Simulation summary

initially clean Ag(111) after adsorption of 6.9 Br atoms per nm², A = 0.86 nm² per surface cell by r²SCAN+rVV10 (remark: a rebuilt layer, which a real surface needn't reach) → ⟨q_Bader⟩ before modification, lifted surface Ag bonded to 2 added Br -0.02 e, mean Bader charge after the modification, lifted surface Ag bonded to 2 Br of the added atoms 0.45 e, Ag–Ag distance prior to modification, averaged over the intact back bonds of a lifted surface Ag that ends up bound to 2 added Br 2.883 angstrom, mean Ag–Ag back-bond length after modification (intact bonds, lifted surface Ag bound to 2 added Br) 3.055 angstrom
SrO-terminated tetragonal SrTiO₃(001), initially bare, with 9.9 O per nm² each replaced by 2 F, A = 1.21 nm² per surface cell by r²SCAN+rVV10 (remark: a rebuilt layer, which a real surface needn't reach) → ⟨q_Bader⟩ before modification, lifted surface Sr bonded to 6 added F 1.61 e, mean Bader charge after the modification, lifted surface Sr bonded to 6 F of the added atoms 1.73 e
initially clean Rh(100) after adsorption of 3.5 I atoms per nm², A = 1.15 nm² per surface cell by r²SCAN+rVV10 (remark: its electronic state is in doubt; r2SCAN+rVV10's magnetism here may be an artefact) → q_Rh from Bader analysis before modification, averaged over surface Rh that will bond to 1 added I -0.04 e, ⟨q_Bader⟩ after modification, surface Rh coordinated by 1 added I -0.01 e, mean Rh–Rh back-bond length before modification, for back bonds that stay intact, surface Rh bonded to 1 of the added I 2.650 angstrom, dbb(Rh–Rh), mean over intact back bonds, after modification, surface Rh bonded to 1 added I 2.659 angstrom
(0001)-oriented AlN with NH₂ (θ = 0.75) and NH₃ (θ = 0.25) preadsorbed on separate top Al atoms, plus HCl adsorbed at an areal density of 2.0 × 10¹⁴ cm⁻², A = 1.00 nm² per surface cell by r²SCAN+rVV10 (remark: a rebuilt layer, which a real surface needn't reach; the polar slab has an unscreened field) → q_N from Bader analysis before modification, averaged over surface N that will bond to 1 added H -2.49 e, ⟨q_Bader⟩ after modification, surface N coordinated by 1 added H -2.08 e, mean N–Al back-bond length before modification, for back bonds that stay intact, surface N bonded to 1 of the added H 1.887 angstrom, ⟨d(N–Al)⟩ of the intact back bonds after modification for surface N bonded to 1 of the added H atoms 1.892 angstrom
Ge(111), H-capped at every top Ge atom, with Br in place of 0.8 H per nm², A = 1.25 nm² per surface cell by r²SCAN+rVV10 → q_Ge from Bader analysis before modification, averaged over surface Ge that will bond to 1 added Br 0.31 e, ⟨q_Bader⟩ after modification, surface Ge coordinated by 1 added Br 0.36 e, mean Ge–Ge back-bond length before modification, for back bonds that stay intact, surface Ge bonded to 1 of the added Br 2.438 angstrom, dbb(Ge–Ge), mean over intact back bonds, after modification, surface Ge bonded to 1 added Br 2.440 angstrom
Br/InP(110) with 1.4 Br atoms nm⁻² adsorbed on the originally clean surface, A = 1.47 nm² per surface cell by r²SCAN+rVV10 → q_In from Bader analysis before modification, averaged over surface In that will bond to 1 added Br 0.87 e, ⟨q_Bader⟩ after modification, surface In coordinated by 1 added Br 1.07 e, mean In–P back-bond length before modification, for back bonds that stay intact, surface In bonded to 1 of the added Br 2.512 angstrom, ⟨d(In–P)⟩ of the intact back bonds after modification for surface In bonded to 1 of the added Br atoms 2.578 angstrom
Si(100)(2×1)-Br (one Br atop each dimer atom) with 5.1 F per nm² substituted for Br, A = 1.18 nm² per surface cell by r²SCAN+rVV10 → q_Si from Bader analysis before modification, averaged over surface Si that will bond to 1 added F 0.64 e, ⟨q_Bader⟩ after modification, surface Si coordinated by 1 added F 0.90 e, mean Si–Si back-bond length before modification, for back bonds that stay intact, surface Si bonded to 1 of the added F 2.375 angstrom, dbb(Si–Si), mean over intact back bonds, after modification, surface Si bonded to 1 added F 2.378 angstrom
H/4H-SiC(11-20) at 3.7 H per nm², starting from the bare surface, A = 1.07 nm² per surface cell by r²SCAN+rVV10 → q_C from Bader analysis before modification, averaged over surface C that will bond to 1 added H -2.78 e, ⟨q_Bader⟩ after modification, surface C coordinated by 1 added H -2.19 e, mean C–Si back-bond length before modification, for back bonds that stay intact, surface C bonded to 1 of the added H 1.799 angstrom, ⟨d(C–Si)⟩ of the intact back bonds after modification for surface C bonded to 1 of the added H atoms 1.876 angstrom
initially bare monoclinic WO₃ (001) surface at a HF coverage of 5.5 nm⁻², A = 1.08 nm² per surface cell by r²SCAN+rVV10 → q_W from Bader analysis before modification, averaged over surface W that will bond to 1 added F 3.12 e, ⟨q_Bader⟩ after modification, surface W coordinated by 1 added F 3.22 e, mean W–O back-bond length before modification, for back bonds that stay intact, surface W bonded to 1 of the added F 1.903 angstrom, ⟨d(W–O)⟩ of the intact back bonds after modification for surface W bonded to 1 of the added F atoms 1.898 angstrom
initially bare Pd(111), after adsorbing 1.3 Cl per nm², 0.79 nm² cell by r²SCAN+rVV10 (remark: its electronic state is in doubt; r2SCAN+rVV10's magnetism here may be an artefact) → q_Pd from Bader analysis before modification, averaged over surface Pd that will bond to 1 added Cl -0.04 e, ⟨q_Bader⟩ after modification, surface Pd coordinated by 1 added Cl 0.09 e, mean Pd–Pd back-bond length before modification, for back bonds that stay intact, surface Pd bonded to 1 of the added Cl 2.754 angstrom, dbb(Pd–Pd), mean over intact back bonds, after modification, surface Pd bonded to 1 added Cl 2.775 angstrom
initially clean Au(111) after adsorption of 1.1 O atoms per nm², A = 0.87 nm² per surface cell by r²SCAN+rVV10 → q_Au from Bader analysis before modification, averaged over surface Au that will bond to 1 added O -0.03 e, ⟨q_Bader⟩ after modification, surface Au coordinated by 1 added O 0.19 e, mean Au–Au back-bond length before modification, for back bonds that stay intact, surface Au bonded to 1 of the added O 2.907 angstrom, dbb(Au–Au), mean over intact back bonds, after modification, surface Au bonded to 1 added O 2.979 angstrom
SnO₂(110) (rutile, initially clean) + 2.3 HBr(ads) per nm², A = 1.29 nm² per surface cell by r²SCAN+rVV10 (remark: sensitive to the slab's thickness) → q_O from Bader analysis before modification, averaged over surface O that will bond to 1 added H -1.22 e, ⟨q_Bader⟩ after modification, surface O coordinated by 1 added H -1.26 e, mean O–Sn back-bond length before modification, for back bonds that stay intact, surface O bonded to 1 of the added H 1.978 angstrom, ⟨d(O–Sn)⟩ of the intact back bonds after modification for surface O bonded to 1 of the added H atoms 2.101 angstrom
initially clean Mo(211) after adsorption of 16.5 S atoms per nm², A = 0.97 nm² per surface cell by r²SCAN+rVV10 (remark: a rebuilt layer, which a real surface needn't reach; r2SCAN+rVV10's magnetism here may be an artefact) → q_Mo from Bader analysis before modification, averaged over surface Mo that will bond to 1 added S 0.08 e, ⟨q_Bader⟩ after modification, surface Mo coordinated by 1 added S 0.17 e, mean Mo–Mo back-bond length before modification, for back bonds that stay intact, surface Mo bonded to 1 of the added S 2.731 angstrom, dbb(Mo–Mo), mean over intact back bonds, after modification, surface Mo bonded to 1 added S 2.755 angstrom